Calculated properties

1. (01-12) surface of α-AlF3 at its pentacoordinate site, reaction Al(acnac)2* + F* → Al vacancy + AlF(acnac)2(g) (acnac = 4-iminopent-2-en-2-olate) at a top Al atom (originally bonded to 5 F), 1.92 nm² cell: RPBE//r²SCAN+rVV10 (remark: not checked against measurements; a state may be metastable) desorption energy (E_des) of the etch product 0.91 eV
2. non-crystalline ZrF4, reaction Zr(C2H5)* + 3 F* → Zr vacancy + ZrF3(C2H5)(g) at a top Zr atom (originally bonded to 6 F), 1.39 nm² cell: ωB97M-V//r²SCAN+rVV10 (remark: not checked against measurements; one site of one small amorphous model) desorption energy (E_des) of the etch product 3.05 eV